Task: estimate the HSE06 + spin-orbit coupling result for the AlAs1−xSbx (x = 0.375)/InxAl1−xAs (x = 0.25) heterojunction grown on In0.25Al0.75As(001).
Answer: conduction band lineup (In0.25Al0.75As measured from AlAs0.625Sb0.375) 0.053 eV, valence band lineup (AlAs0.625Sb0.375 measured from In0.25Al0.75As) 0.412 eV, calculated bandgap of AlAs0.625Sb0.375 1.464 eV and calculated bandgap of In0.25Al0.75As 1.929 eV

Task: estimate the HSE06 + spin-orbit coupling result for the CdS1−xSex (x = 0.125)/ZnxMg1−xSe (x = 0.125) heterojunction grown on InP(001).
Answer: conduction band lineup (Zn0.125Mg0.875Se measured from CdS0.875Se0.125) 1.099 eV, valence band lineup (CdS0.875Se0.125 measured from Zn0.125Mg0.875Se) 0.228 eV, calculated bandgap of CdS0.875Se0.125 1.969 eV and calculated bandgap of Zn0.125Mg0.875Se 3.296 eV

Task: estimate the HSE06 + spin-orbit coupling result for the InAs/InAs1−xPx (x = 0.5625) heterojunction grown on InAs0.4375P0.5625(110).
Answer: conduction band lineup (InAs0.4375P0.5625 measured from InAs) 0.192 eV, valence band lineup (InAs measured from InAs0.4375P0.5625) 0.319 eV, calculated bandgap of InAs 0.364 eV and calculated bandgap of InAs0.4375P0.5625 0.875 eV

Task: estimate the a dielectric-dependent hybrid + spin-orbit coupling result for the BaTiO3/LaAlxLu1−xO3 (x = 0.75) heterojunction grown on SrTiO3(001) (remark: this method failed a lab check: barrier for electrons).
Answer: conduction band lineup (LaAl0.75Lu0.25O3 measured from BaTiO3) 2.862 eV

Q: What does HSE06 + spin-orbit coupling give for the ZnS1−xTex (x = 0.5)/InxGa1−xAs (x = 0.3125) heterojunction grown on In0.3125Ga0.6875As(110) (remark: this method failed a lab check: barrier for electrons)?
A: The conduction band lineup (In0.3125Ga0.6875As measured from ZnS0.5Te0.5) is -0.759 eV.

Q: What does HSE06 + spin-orbit coupling give for the AlxGa1−xP (x = 0.6875)/AlxGa1−xP (x = 0.1875) heterojunction grown on GaP(001)?
A: The conduction band lineup (Al0.1875Ga0.8125P measured from Al0.6875Ga0.3125P) is 0.322 eV, the valence band lineup (Al0.6875Ga0.3125P measured from Al0.1875Ga0.8125P) is -0.292 eV, the calculated bandgap of Al0.6875Ga0.3125P is 2.203 eV and the calculated bandgap of Al0.1875Ga0.8125P is 2.233 eV.

Q: What does a dielectric-dependent hybrid + spin-orbit coupling give for the PbHfO3/SrZrxHf1−xO3 (x = 0.5) heterojunction grown on SrZr0.5Hf0.5O3(001) (remark: this method failed a lab check: barrier for electrons)?
A: The conduction band lineup (SrZr0.5Hf0.5O3 measured from PbHfO3) is 1.309 eV.

Q: What does HSE06 + spin-orbit coupling give for In0.0625Ga0.9375As0.8125P0.1875/Al0.8125Ga0.1875As0.6875P0.3125 on GaAs(001)?
A: The conduction band lineup (Al0.8125Ga0.1875As0.6875P0.3125 measured from In0.0625Ga0.9375As0.8125P0.1875) is 0.021 eV, the valence band lineup (In0.0625Ga0.9375As0.8125P0.1875 measured from Al0.8125Ga0.1875As0.6875P0.3125) is 0.504 eV, the calculated bandgap of In0.0625Ga0.9375As0.8125P0.1875 is 1.393 eV and the calculated bandgap of Al0.8125Ga0.1875As0.6875P0.3125 is 1.918 eV.